Zr₃AsS₅ [C2/m, #12]; r²SCAN+rVV10; magnetic moment: 0.00 μ_B/atom
Na3Li3As2 [Cmce]; r2SCAN; magnetic moment: 0.00 μ_B/atom
NbO [Pm-3m]; r2SCAN; magnetic moment: 0.00 μ_B/atom
Sn₂Lu₆NaN₉ [P3̄1m, #162]; r²SCAN+rVV10; magnetic moment: 0.00 μ_B/atom
TiSiTe [P4/nmm, #129]; r²SCAN+D4; magnetic moment: 0.00 μ_B/atom
Hg₂TeF₅ [C2, #5]; r²SCAN+rVV10; magnetic moment: 0.00 μ_B/atom
SrV₂O₆ (strontium metavanadate) [C2/m, #12]; r2SCAN; magnetic moment: 0.00 μ_B/atom
In₇BiSb₂Te₆ [P1, #1]; HSE06; magnetic moment: 0.00 μ_B/atom
A15 Nb₃Si; r2SCAN; magnetic moment: 0.00 μ_B/atom
LBO (LiB3O5) [Pna21]; r2SCAN; magnetic moment: 0.00 μ_B/atom
Zr₃Sm₂O₉ [P1̄, #2]; r2SCAN (remark: 4f moments left out); magnetic moment: 0.00 μ_B/atom
Cs2RbCa2Mo2O8(AsO4) [C2/c]; r2SCAN; magnetic moment: 0.00 μ_B/atom